Computed values

Q: What does r²SCAN give for BaNi2SbAs [P4/nmm]?
A: The absorption cross section per particle volume (C_abs/V) for a small sphere immersed in water, 400 to 700 nm is 21 μm²/μm³ and the absorption cross section per particle volume (C_abs/V) for a small sphere immersed in water, 700 to 1350 nm is 9.8 μm²/μm³.

Task: estimate the r²SCAN result for LaAg2In3 [Immm].
Answer: absorption cross section per particle volume (C_abs/V) for a small sphere immersed in water, 400 to 700 nm 17 μm²/μm³ and absorption cross section per particle volume (C_abs/V) for a small sphere immersed in water, 700 to 1350 nm 3.5 μm²/μm³

Q: What does r²SCAN give for Ti2Ni2Rh [P4/mbm]?
A: The absorption cross section per particle volume (C_abs/V) for a small sphere immersed in water, 400 to 700 nm is 9.1 μm²/μm³ and the absorption cross section per particle volume (C_abs/V) for a small sphere immersed in water, 700 to 1350 nm is 4.3 μm²/μm³.

Task: estimate the r²SCAN result for UOs2 [Fd-3m].
Answer: absorption cross section per particle volume (C_abs/V) for a small sphere immersed in water, 400 to 700 nm 10 μm²/μm³ and absorption cross section per particle volume (C_abs/V) for a small sphere immersed in water, 700 to 1350 nm 2.7 μm²/μm³